First-principles data

Within r2SCAN+rVV10, Gd-doped monoclinic ZrO2 (P21/c) with Gd on 18.8% of cation sites and charge-compensating vacancies on 4.69% of O sites (fully relaxed Zr26Gd6O61 supercell, one special quasi-random structure) is found to have a mean Born effective charge of Gd of 3.97 e, a mean Born effective charge of Zr of 5.21 e and a mean Born effective charge of O of -2.61 e.
monoclinic (P21/c) ZrO2 with Gd on 12.5% of the cation sites and Nb on 12.5% of the cation sites (stress-free, one quasi-random Zr24Gd4Nb4O64 cell) was studied in r2SCAN+rVV10, where its mean Born effective charge of Gd equals 4.01 e, its mean Born effective charge of Zr equals 5.35 e, its mean Born effective charge of Nb equals 6.32 e and its mean Born effective charge of O equals -2.65 e.